HSE06 predicts that vanadium (V, which isn't a vacancy) on Al's site in alpha-Al2O3 [R-3c] (charge +1, spin 1/2, about C1 symmetry, nucleus: V with 6 O at 1.80 to 2.00 Å, part of the defect and with the most spin) (remark: not checked against measurements) has a ⁵¹V quadrupolar coupling constant of -9.05 MHz and an asymmetry of the EFG tensor of 0.17.